Calculated properties

r2SCAN meta-GGA run on Ga5N4Sb (Imm2) finished: calculated band gap = 0.00 eV
HSE06 hybrid DFT run on tetragonal MnGaGe (P4/nmm) finished: calculated band gap = 0.00 eV